Within BLYP, PbZn3SSe3 (space group Pmm2) is found to have an electron effective mass of 0.35 m_e. Cd substituting for Zn (site 2 of 4) in BeZn7Te8 (space group Amm2) (1 in 14) was studied in r2SCAN meta-GGA, where its substitution energy equals 0.0 eV. Within r2SCAN+D3(BJ)-ATM+SOC, Ti5Si4 (space group P41212, #92) is found to have a density of states within about 0.4 eV of the Fermi level of 0.598 states/eV per atom. PbCd3S4 (space group Cm, #8) was studied in optB86b-vdW (remark: doubtful: it includes the strain energy of another functional's geometry), where its formation energy equals -0.6 eV/atom. Within HISS, the Mn_{Ca}× defect in Ca2MnSbO6 (space group C2/m, #12) (simulation box of 40 atoms) (remark: not the ground state) is found to have a calculated widest gap near the Fermi level of 3.439 eV, a calculated gap between filled and empty levels of 3.439 eV, a net spin moment of the cell of 21 μB and a largest spin moment on one atom of 4.448 μB. In the lab, bulk NiPSe3 (C2/m) shows an optical gap of 1.2 eV. Within optB88-vdW, a two-dimensional crystal of NiPSe3 (space group R-3, #148) (layer number N = 1) (remark: not the ground state) is found to have a calculated band gap of 0.0 eV. Within rMS-RPBEl, a sheet of Zr2TiTe6 (space group C2/m) (1 layer) is found to have a work function of 4.8 eV. The Mn_{Ni} defect in NiBi (space group Cmcm, #63) (1 out of 12) was studied in DFT (PBEsol), where its density of states within about 0.4 eV of the Fermi level equals 0.656 states/eV per atom, its spin polarisation near the Fermi level equals -7.59 %, its net spin moment of the cell equals 3.803 μB and its largest spin moment on one atom equals 3.323 μB. CaIrP (space group I41md, #109) was studied in DFT (PBEsol), where its elastic constant C33 equals 231.2 GPa, its elastic constant C44 equals 40.14 GPa, its Poisson's ratio (Hill average) equals 0.350, its longitudinal speed of sound in a polycrystal equals 4.811 km/s, its transverse speed of sound in a polycrystal equals 2.311 km/s and its elastic Debye temperature equals 290.9 K. Within HSE06 hybrid DFT, the Ga_{i}× defect in Ca2Ga7Ge (space group P-4m2, #115) (vs. pure elements, 30 atoms/cell) (remark: doubtful: it includes the strain energy of another functional's geometry) is found to have a formation energy of 2.4 eV. Within MACE-MPA-0 (machine-learned potential), HfZrIr2W2 (space group Imm2) is found to have a shear modulus (Hill average) of 98.22 GPa, a Young's modulus (Hill average) of 260.9 GPa, a highest zone-centre vibration of the computed cell of 195.3 cm⁻¹, a Poisson's ratio (Hill average) of 0.328, a longitudinal speed of sound in a polycrystal of 4.875 km/s and a transverse speed of sound in a polycrystal of 2.466 km/s. The Mg_{Cd}× defect (next to 4 Te) in ordered Mg0.5Cd0.5Se0.25Te0.75 (space group C2, #5) (simulation box of 32 atoms) was studied in r2SCAN meta-GGA, where its mean outward shift of the defect site's first shell of neighbours equals -0.043 Å and its largest shift of a host atom equals 0.043 Å. Within DFT (PBEsol), Ba6Au3Sb2As (space group Immm, #71) is found to have a transverse speed of sound in a polycrystal of 1.648 km/s and an elastic Debye temperature of 171.8 K. The (100) surface of HfTiN2 (space group C2/m) (9.3 Å film) was studied in DFT (PBEsol), where its surface energy equals 2.9 J/m2. Within r2SCAN meta-GGA, the (001) surface of cotunnite PbCl2 (space group Pnma) (5.0 Å film) is found to have a surface energy of 0.3 J/m2. Within DFT (PBEsol), Mn6Ga5Al (space group Cmmm) is found to have a formation energy of -0.2 eV/atom. Within DFT-LDA, Y6Sb2As3Te (space group P-1, #2) is found to have a density of states within about 0.4 eV of the Fermi level of 0.228 states/eV per atom. Within PET-OMAD-S (machine-learned potential), a (11-20)-oriented surface of ordered CdS0.5Se0.5 (space group P3m1, #156) (film 4.2 angstroms in thickness) is found to have a surface energy of 0.3 J/m2. The Ag_{Pt} defect (10-fold site) in CaPt4Ga6 (space group P-6m2, #187) (1 out of 12) was studied in r2SCAN meta-GGA, where its lattice constant a equals 7.478 Å, its lattice constant c equals 3.910 Å, its mean distance from the doped site to its 10 nearest neighbours equals 2.860 Å and its change in volume per atom equals 0.824 %. Within DFT-LDA, a two-dimensional crystal of BiTeSe4 (space group P-1, #2) (2-layer-thick film) (remark: doubtful: the cells may differ in a second way, such as a distortion that only some of them made, so their differences needn't come from the stated change) is found to have a cleavage energy of 0.3 J/m2. Within DFT-LDA, a sheet of PbCdBr2I2 (space group C2/m) (1 layer) (remark: doubtful: it includes the strain energy of another functional's geometry) is found to have a formation energy of -1.0 eV/atom. ordered ZnSn0.5Ge0.5As2 (space group I-4, #82) was studied in SOGGA11, where its longitudinal speed of sound in a polycrystal equals 4.373 km/s, its transverse speed of sound in a polycrystal equals 2.273 km/s and its elastic Debye temperature equals 262.4 K. Within HISS, a (100)-oriented surface of Hf5C4N (space group C2/m, #12) (film 14.1 angstroms in thickness) is found to have a calculated band gap of 0.0 eV. Within HSE06 hybrid DFT, Li4CdN2 (space group C2/m, #12) is found to have a median energy of the optical transitions of 4.709 eV. A two-dimensional crystal of ordered HfS1.5Se0.5 (space group Pm, #6) (4-layer-thick film) was studied in GAM, where its hole mass (harmonic mean over directions) equals 0.247 m_e. Within r2SCAN+SOC, the Pb_{Si} defect (site 5 of 5) in ordered Sn1.5Si2.5GeC3 (space group P1, #1) (1 out of 10) (remark: doubtful: the cells may differ in a second way, such as a distortion that only some of them made, so their differences needn't come from the stated change) is found to have a density of states within about 0.4 eV of the Fermi level of 0.103 states/eV per atom. A two-dimensional crystal of HfZrPtSe6 (space group Cm, #8) (layer number N = 1) was studied in mBEEF, where its ionization potential equals 5.8 eV. Within DD-r2SCANH, the Cl_{Br} defect in cubic perovskite CsYbBr3 (1 out of 24) (remark: 4f levels left out) is found to have a calculated widest gap near the Fermi level of 6.915 eV and a calculated gap between filled and empty levels of 6.915 eV. A (110)-oriented surface of CoCu3Al4 (space group P4/mmm, #123) (film 10.3 angstroms in thickness) was studied in r2SCAN meta-GGA, where its mean distance to the nearest neighbour equals 2.502 Å, its distance between the film's outermost nuclei equals 8.408 Å and its shortest distance between two atoms equals 2.426 Å. The (100) surface of SrCuCo2F8 (space group Cmmm) (10.2 Å film) was studied in r2SCAN meta-GGA (remark: doubtful: two programs disagree under PBEsol), where its magnetic moment equals 0.6 μB/atom. Mg6La3Zn3AsP8 (space group P321, #150) (dopants on mutually distant sites) was studied in DSH+SOC, where its calculated widest gap near the Fermi level equals 1.090 eV and its calculated gap between filled and empty levels equals 1.090 eV. As measured, Pd (Fm-3m) has a work function of 4.98 eV. Within r2SCAN meta-GGA, a (311)-oriented surface of fcc Pd (film 8.2 angstroms in thickness) is found to have a work function of 5.0 eV.